Computed values

Compound, Space group, Case, Theory, Remark, Result
CH3CHCH2(ads) → CH2CHCH2(ads) + H(ads) on CoSi2(110) with mixed Co/Si termination, -, -, rev-vdW-DF2, -, C-H distance in the transition state (breaking bond) 1.52 Å; magnitude of the transition state's imaginary frequency (rigid slab) 790 cm-1; net Bader charge on the adsorbate in the transition state -0.71 e; zero-point correction to the forward barrier -0.13 eV
B3 aluminium arsenide, -, "Ga dopant on an Al site (Ga_Al), electrically neutral, 1x10^20 defects/cc", r2SCAN + T-matrix and Boltzmann transport, this method missed its lab check, lattice thermal conductivity at 300 K (with only the defect's mass change) 63.1 W/(m K); lattice thermal conductivity at 300 K (with only the defect's force-constant change) 97.7 W/(m K)
Sr2TiO4 (Ruddlesden-Popper), -, "epitaxial (001) film, -0.5% in-plane biaxial strain, I4/mmm symmetry", r2SCAN+rVV10, not checked against measurements, mean bond length of Sr 2.658 Å; shortest bond of Sr 2.471 Å; effective coordination number of Sr 8.7; largest displacement of Sr from its ideal site 0.04 Å; mean bond length of Ti 1.947 Å; shortest bond of Ti 1.928 Å
α-cristobalite SiO2(101) surface with 4.9 single silanol groups per nm², -, "O atom (in C9H17N2O3Zr; bonded to 2 O) of the adsorbed product of the step O-Zr(C5H5)(NMe2)2* + O3 → O-Zr(C5H5)(NMe2)(NMeCH2-OOOH)* (earlier: ZrCp(NMe2)3 binds at O-H and loses NMe2 as HNMe2), surface concentration Γ = 0.61 nm⁻²", PBEsol ΔSCF on r2SCAN+rVV10 geometries, "its lab check passed, but had no case like this; the product may have lower forms; less sure, as electrons probably drifted into a level that the hole pulls down", "core-level O 1s binding energy (from the vacuum level of the adsorbate-free surface, calibrated to one measured line) 540.43 eV; core-level O 1s binding-energy shift (relative to the substrate's own line) 2.49 eV"
amorphous In-Ga-Zn-O (In:Ga:Zn = 1:1:2), -, "In atom (bonded to 5 O; 3.79 Å from the defect) at an O vacancy holding one H (charge +1; as H on metal; the missing O was bonded to 1 Ga and 2 Zn; nearest metals Zn at 1.7 Å, Zn at 1.8 Å, Ga at 2.6 Å, Zn at 3.1 Å and Ga at 3.2 Å)", r²SCAN, "such values missed their lab check, which had only other elements; a learned potential made the glass", quadrupole coupling C_Q of ¹¹⁵In -300 MHz; field-gradient asymmetry η 0.34
distrontium nitride, "R-3m, #166", -, RPBE + Boltzmann transport with electron-phonon scattering, "the same calculation in r2SCAN missed its lab check on Hall coefficients for a constant mean free path; without dispersion, so weakly bound layers or chains may lie too far apart; so anisotropic that a polycrystal's value can lie far from the mean", ordinary weak-field Hall coefficient at 295 K (negative if electron-like) (field along a) -8.89 ×10⁻¹⁰ m³/C; ordinary weak-field Hall coefficient at 295 K (negative if electron-like) (field along c) -6.08 ×10⁻¹⁰ m³/C; ordinary weak-field Hall coefficient at 295 K (negative if electron-like) (averaged over directions) -7.95 ×10⁻¹⁰ m³/C; phonon-limited Hall mobility at 295 K (from the means over directions) 67 cm²/(V s)
O-vacancy defect in low-density a-InGaZnO4 (5.24 g cm⁻³), -, "mean over samples, EF = E_CBM, vs. ½O2", HSE, a learned potential made the glass; not checked against measurements, lowest formation energy plus long-range migration barrier (charge +2) 4.08 eV
reaction RuCp2* → Ru(cyclo[CCHCHCHCH])(Cp)* + H* on Ru(0001) precovered with 3.8 NH per nm², -, 1.59 nm² of surface per periodic cell, r2SCAN+rVV10//rev-vdW-DF2, the same calculation in rev-vdW-DF2 missed its lab check on clean surfaces' barriers; it binds differently on the clean surface, "energy of the transition state less that on the clean surface, both relative to the gas 0.60 eV"
aqueous-phase [Fe(CH4N2S)(H2O)5]3+, -, "octahedral, sextet, ligand bound by 1 S; ligand, in any protonation state: thiourea", ωB97M-V/SMD//B3LYP-D4 with 12 explicit outer waters, -, total intrinsic atomic orbital charge on the outer waters 0.90 e
bare C54-TiSi2(001), -, "Si atom (in H7NSi3; bonded to 2 H and N, and to Ti of the surface) of reacted trisilylamine (split into H8NSi3 (on Si and Ti) and H (on Si and Ti)), coverage 0.64 per nm²", r2SCAN ΔSCF on r2SCAN+rVV10 geometries, "its lab check passed, but had no case like this; the thin slab distorts; the surface is metastable, as it has a lower form; other products may be lower", "core-level Si 2p3/2 binding energy (from the Fermi level, calibrated to one measured line) 99.92 eV; core-level Si 2p3/2 binding-energy shift (relative to the substrate's own line) 0.95 eV; initial-state part of the Si 2p3/2 shift (relative to the substrate's own line) 0.28 eV; final-state (screening) part of the Si 2p3/2 shift (relative to the substrate's own line) 0.67 eV"
amorphous indium zinc oxide with an atomic In:Zn ratio of 1:1, -, "O atom (bonded to 1 In and 3 Zn at 1.92 to 2.16 Å), quenched sample no. 1, free of defects", HSE06 on r2SCAN geometries, such values missed their lab check; a learned potential made the glass, quadrupole coupling C_Q of ¹⁷O 2.51 MHz
amorphous In-Ga-Zn oxide (In:Ga:Zn = 4:1:1), -, "O atom (bonded to 4 In; 2.71 Å from the defect) at an O vacancy holding two H (charge 0; as two H on metals; the missing O was bonded to 3 In and 1 Zn; nearest metals In at 2.1 Å, In at 2.1 Å, In at 2.1 Å, In at 3.3 Å and In at 3.8 Å)", LAK on r2SCAN geometries, "such values missed their lab check; a learned potential made the glass; includes a lasting rearrangement of the glass; the sign means little, as η is near 1", quadrupole coupling C_Q of ¹⁷O 2.25 MHz
monoclinic HfO2, P21/c, "Ba on Hf's site, net spin 0 μB at charge 0 and 1 μB at charge -1", DD-r2SCAN, one charge is never the lowest (negative U); the host also self-traps holes; such values missed their lab check, vertical photoionization energy (hole release from charge 0) 6.12 eV
"amorphous Si3N4 with 4.3 NH2 and 4.3 NH per nm², carrying the product of Ru(tmm)(CO)3 → Ru(tmm)(CO)2* + CO", -, "reaction Ru(tmm)(CO)2* + H2 → Ru(tmm)(CO)(H2)* + CO, 1.16 nm² cell", HSE06-D3(BJ)//r2SCAN+rVV10, not checked against measurements; its edge-sharing tetrahedra may be unusually reactive; one patch of a glass that a learned potential made; the slab has a lower form, reaction energy (from the separated reactants to the adsorbed products) 1.05 eV; reaction energy (from the separated reactants to the separated products) 1.27 eV; desorption energy of the gaseous product 0.22 eV
"La-substituted Al0.75Sc0.25N in the layered hexagonal phase, kept flat, with La at 8.33% cation-site occupancy", -, "epitaxial constraint: wurtzite-phase (0001), biaxial strain -2%, single quasirandom configuration, Al32Sc12La4N48", HSE06 on r2SCAN+rVV10 geometries, not checked against measurements, highest filled level relative to the wurtzite film's (aligned at the anions) 0.68 eV; lowest empty level relative to the wurtzite film's (aligned at the anions) -0.45 eV
4H-SiC, P63mc, "Si on C's site next to a vacancy of C, 4H polytype, charge -1, spin 1/2, on the quasi-cubic site of C and the quasi-cubic site of C, about C1 symmetry, nucleus: C with 4 Si at 1.86 to 1.92 Å, 4.77 Å from the atom with the most spin", PBEsol on HSE06 geometries, -, isotropic ¹³C hyperfine coupling a 9.69 MHz; axial ¹³C hyperfine coupling b (A∥ = a + 2b) 3.17 MHz; net spin on the atom (in its Voronoi cell) 0.028 electrons
zincblende Si0.5Ge0.5, -, "vacancy–F defect pair (V_Ge–F_i), an ordered alloy, charge -2, spin 1/2, about Cs symmetry, nucleus: Si with 4 Ge at 2.40 to 2.42 Å, 6.27 Å from the atom with the most spin, mean of 2 alike", PBEsol on HSE06 geometries, -, net spin on the atom (in its Voronoi cell) 0.014 electrons
an isolated pair of neutral K and Bi atoms, -, "lowest electronic state found, relative to the separate atoms", scalar-relativistic MP2, "not checked against measurements; lacks spin-orbit coupling, which matters here", interaction energy (1.8 Å apart) 11.12 eV; interaction energy (2 Å apart) 5.686 eV; interaction energy (2.2 Å apart) 3.031 eV; interaction energy (2.4 Å apart) 1.385 eV; interaction energy (2.6 Å apart) 0.359 eV; interaction energy (2.8 Å apart) -0.326 eV
amorphous gallium zinc oxide with an atomic Ga:Zn ratio of 1:1, -, "Zn atom (bonded to 4 O; 3.57 Å from the defect) at an O vacancy holding one H (charge +1; as H on metal; the missing O was bonded to 2 Ga and 2 Zn; nearest metals Zn at 1.6 Å, Zn at 1.9 Å, Ga at 3.1 Å, Zn at 3.1 Å and Ga at 3.2 Å)", LAK on r2SCAN geometries, such values missed their lab check; a learned potential made the glass; includes a lasting rearrangement of the glass, quadrupole coupling C_Q of ⁶⁷Zn 15.2 MHz
amorphous In-Ga-Zn oxide (In:Ga:Zn = 3:1:1), -, "O atom (bonded to 1 In, 2 Ga and 1 Zn at 1.87 to 2.61 Å), defect-free, quenched sample 3", LAK on r2SCAN geometries, such values missed their lab check; a learned potential made the glass, quadrupole coupling C_Q of ¹⁷O 4.17 MHz
O_Te–V_Te complex with both defects in the same Te plane of free-standing monolayer 2H-MoTe2, -, -, r2SCAN+rVV10, not checked against measurements, formation energy when neutral (from O2 gas and solid Te) 0.67 eV
"aq. HO2⁻ oxidation of Si(SiH3)2(OH)-SiH3 (Si-Si bond, Si cluster model)", -, "stepwise oxidative pathway, 1 M etchant, 4 added explicit waters", LC-ωPBE-D3(BJ)/SMD//B3LYP-D4, this method missed its lab check, "Gibbs energy of the reactant complex relative to the separated reactants (25 °C) -12.3 kJ/mol; Gibbs energy of the first transition state relative to the separated reactants (Si-O forms, 25 °C) 27.7 kJ/mol; Gibbs energy of the intermediate relative to the separated reactants (adduct, 25 °C) 11.2 kJ/mol; Gibbs energy of the second transition state relative to the separated reactants (Si-O forms, Si-Si breaks, O-O breaks and H transfer, 25 °C) 48.1 kJ/mol; Gibbs energy of the product complex relative to the separated reactants (25 °C) -522.9 kJ/mol"
amorphous gallium zinc oxide with an atomic Ga:Zn ratio of 5:1, -, "O atom (bonded to 2 Ga and 1 Zn; 2.78 Å from the defect) at interstitial H (charge -1; as H on metal; nearest metals Ga at 1.6 Å, Ga at 2.1 Å, Ga at 3.0 Å, Ga at 3.1 Å and Zn at 3.3 Å)", r²SCAN, "not checked against measurements; a learned potential made the glass; usually not the lowest form at this charge; includes a lasting rearrangement of the glass; without the cell's charged background, about 0.2 eV higher per unit of positive charge; with the core hole its sign may differ", initial-state O 1s binding-energy shift (relative to its element's mean in the defect-free film) 0.21 eV; initial-state O 1s binding-energy shift (relative to the same atom without the defect) 0.25 eV
wz-Al0.75Sc0.25N with a cation-site Ga concentration of 8.33%, -, "(0001) film, +1% biaxial strain, one Al32Sc12Ga4N48 SQS", r2SCAN+rVV10, not checked against measurements, lattice constant a 3.256 Å; lattice constant c 4.974 Å